Calculated properties

Calculations on CH₃NHCCH₂ adsorbed on the Ru (0001) facet with rev-vdW-DF2 yield a net Bader charge on the adsorbate of -0.29 e, a work function change on adsorption (one adsorbate per 1.02 nm²) of -0.99 eV and a highest harmonic wavenumber of the adsorbate of 3346 cm-1. With rev-vdW-DF2, we obtain for CH2NC adsorbed on Ni-terminated δ-Ni2Si(100) (axes b < a < c) a net Bader charge on the adsorbate of -0.34 e, a work function change on adsorption (one adsorbate per 1.05 nm²) of -0.05 eV and a highest harmonic wavenumber of the adsorbate of 3019 cm-1. Calculations on adsorbed CO on TMS-capped α-cristobalite SiO₂(101), 2.4 O-TMS/nm² and 2.4 OH/nm² (coverage 0.61 per nm², intact) with r2SCAN+rVV10 (remark: one of several forms of this termination) yield a net Bader charge on the adsorbate of 0.01 e and a vacuum level shift on adsorption of -0.04 eV. Calculations on Cl adatom on Ir(111) already carrying 5.8 CO species/nm² (1.03 nm² cell) with rev-vdW-DF2 yield a net Bader charge on the adsorbate of -0.34 e, a work function change on adsorption of 0.00 eV and a highest harmonic wavenumber of the adsorbate of 232 cm-1.